Task: estimate the HSE06-D3//r2SCAN+rVV10 result for AlI3 adsorbed on α-cristobalite SiO2(101) with 4.9 × 10¹⁴ single silanols per cm² (undissociated, 0.61 molecules/nm²) (remark: the same calculation in r2SCAN+rVV10 missed its lab check; counts from the monomer, though the vapour can be largely dimers).
Answer: binding energy to the surface (negative if bound) -1.90 eV